Formula, Space group, System, Method, Result
Cu2AgTaS2Te2, P2, -, DFT-PBE, V/N 26.2 Å^3/atom
monoclinic IrCoSi2(001) surface, P21, film 9.2 angstroms in thickness, MACE-MPA-0+D3(BJ) (machine-learned potential), E_surf 2.57 J m⁻²
alpha-PbF2, Pnma, "(010) surface, 5.8 Å film", LAK, electron affinity 1.46 eV
rhombohedral Fe3GaO6, R3, "Ge_Ga center, substitution level 1/4", DFT-PBE, cell length a 5.046 Å; cell length c 13.84 Å; average distance from the dopant site to its 6 nearest neighbors 1.948 Å; ΔV_atom/V_atom 0.033 %
CoNiGeSi, -, "(001) surface slab, about 9 Å thick, orientation given in the ordered crystal's axes, with iridium in place of the outermost cobalt", DFT-PBEsol, computed energy gap 0.00 eV
B8 MgTe(10-10) surface, -, film 18.3 angstroms in thickness, HSEsol, ionization potential (IP) 6.13 eV
2H-WSSe, P63mc, -, DFT-PBE, harmonic average of the effective mass of holes over crystal directions 0.685 m_0
monoclinic HgZnS2O8, Pm, -, DFT-PBEsol, density 5.280 g/cm^3; nearest-neighbor distance averaged over all atoms 1.596 Å; cell length a 4.791 Å; b 6.278 Å; cell length c 4.812 Å; cell angle beta (conventional cell) 95.52 deg